DFT results

According to r²SCAN, BrF₅MnRb₂ in I4mm has a formation energy from the elements of -2.72 eV/atom.